Computed values

ordered Sn0.5Ge0.5 [No. 24]
functional: GGA-PBEsol
N(E) within ~0.2 eV of EF: 0.061 states/eV per atom

KMnSe2 [R3m]
functional: GGA-PBEsol
remark: not the ground state
N(E) within ~0.2 eV of EF: 0.500 states/eV per atom
average vF: 2.135 10⁵ m/s
near-EF spin polarization: 95.88 %
max. atomic spin moment ms: 3.758 Bohr magnetons

Si3 Ta1 W2 [No. 8]
functional: GGA-PBEsol
N(E) within ~0.2 eV of EF: 0.476 states/eV per atom

L11 CuNi
functional: PW91
remark: doubtful
N(E) within ~0.2 eV of EF: 0.831 states/eV per atom

rock-salt ZrN
functional: PBE+SOC
N(E) within ~0.2 eV of EF: 0.326 states/eV per atom
average vF: 10.32 10⁵ m/s

Co1 Ir1 Si4 [No. 123]
functional: r²SCAN
N(E) within ~0.2 eV of EF: 0.283 states/eV per atom

HfTiCN [R3m]
functional: GGA-PBE
N(E) within ~0.2 eV of EF: 0.308 states/eV per atom
average vF: 6.371 10⁵ m/s

Mo2 Re1 [No. 69], biaxially strained by +2% in the (001) plane, cell otherwise fixed
functional: LDA (VWN)
N(E) within ~0.2 eV of EF: 0.924 states/eV per atom
average vF: 6.244 10⁵ m/s

Nb1 W6 [No. 69], uniaxial [100] strain of -1%
functional: LAK
remark: doubtful: the k-mesh, or the interpolation on it, may be too coarse
N(E) within ~0.2 eV of EF: 0.352 states/eV per atom

LuYIn4Ga2 [Pmm2], +2% biaxial strain in the (001) plane
functional: GGA-PBE
N(E) within ~0.2 eV of EF: 0.414 states/eV per atom

Br1 Fe2 P1 [No. 166]
functional: GGA-PBEsol
remark: doubtful
N(E) within ~0.2 eV of EF: 0.548 states/eV per atom
near-EF spin polarization: -66.84 %

Al1 Hf1 Lu1 Nb1 [No. 25]
functional: GGA-PBE
N(E) within ~0.2 eV of EF: 1.281 states/eV per atom
average vF: 2.560 10⁵ m/s

ordered NiGe0.5Si0.5 [No. 31]
functional: SCAN
N(E) within ~0.2 eV of EF: 0.269 states/eV per atom

O2 Pb1 S1 Sn1 [No. 123]
functional: RPBE
remark: doubtful
N(E) within ~0.2 eV of EF: 0.123 states/eV per atom

lonsdaleite-type Sn
functional: PBE+D3(BJ)
remark: doubtful
N(E) within ~0.2 eV of EF: 0.048 states/eV per atom

Hf1 Si4 Ti1 Zr2 [No. 6]
functional: r²SCAN
N(E) within ~0.2 eV of EF: 0.252 states/eV per atom

Fe1 Ni3 Si2 [No. 164], under an applied pressure of 12 GPa
functional: WC
N(E) within ~0.2 eV of EF: 0.570 states/eV per atom
near-EF spin polarization: -14.88 %
max. atomic spin moment ms: 0.629 Bohr magnetons

eta2-AlCu [No. 12], +2.4% (100) biaxial strain
functional: GGA-PBE
N(E) within ~0.2 eV of EF: 0.226 states/eV per atom
strain energy Es: 10.26 meV/atom
avg. in-plane stress (+ = tension): 4.810 GPa

Mo5 Ta1 [No. 65]
functional: SCAN
remark: doubtful: the average over energy may be far from the value at the Fermi level itself, and can even change the other way
N(E) within ~0.2 eV of EF: 0.508 states/eV per atom

Mo1 Nb1 Pt2 [No. 6]
functional: GGA-PBEsol
N(E) within ~0.2 eV of EF: 0.870 states/eV per atom

C5 Mo2 Ta2 W1 [No. 156], +1% (0001) biaxial strain
functional: vdW-DF-C09
N(E) within ~0.2 eV of EF: 0.408 states/eV per atom

IrTe2 [P-3m1]
functional: LDA (VWN)
N(E) within ~0.2 eV of EF: 0.590 states/eV per atom
average vF: 5.699 10⁵ m/s

ordered Ag2Sb0.5As0.5 [No. 99], [100] axis strained by +3%, remaining dimensions unchanged
functional: GGA-PBE
N(E) within ~0.2 eV of EF: 0.432 states/eV per atom
strain energy Es: 4.414 meV/atom
applied uniaxial stress (σ > 0 for tension): 2.389 GPa

Al2 Au2 K1 Sc1 [No. 8], same cell size and shape as KEuAu2Al2
functional: GGA-PBE
N(E) within ~0.2 eV of EF: 0.623 states/eV per atom

Mo1 N5 Zr4 [No. 12], same cell size and shape as HfZr4N5
functional: GGA-PBEsol
N(E) within ~0.2 eV of EF: 0.454 states/eV per atom

CoAgAl2 [P4/mmm], on the lattice of CoCuAl2
functional: GGA-PBEsol
N(E) within ~0.2 eV of EF: 0.407 states/eV per atom
average vF: 5.557 10⁵ m/s
near-EF spin polarization: -17.79 %

Cd1 Cu1 Se2 [No. 160], same cell size and shape as CuZnSe2
functional: PBE+SOC
N(E) within ~0.2 eV of EF: 0.495 states/eV per atom
average vF: 4.549 10⁵ m/s

NiAs-type MoN [No. 194]
functional: rSCAN
N(E) within ~0.2 eV of EF: 0.449 states/eV per atom
average vF: 7.230 10⁵ m/s

Al3 B5 C1 [No. 38]
functional: GGA-PBE
N(E) within ~0.2 eV of EF: 0.171 states/eV per atom

B1 Ca1 Pt6 Zr1 [No. 99]
functional: LAK
N(E) within ~0.2 eV of EF: 0.247 states/eV per atom

S2 Se1 Ti3 [No. 187]
functional: GGA-PBEsol
remark: doubtful
N(E) within ~0.2 eV of EF: 0.206 states/eV per atom

hcp Ta [P63/mmc]
functional: revPBE
N(E) within ~0.2 eV of EF: 1.292 states/eV per atom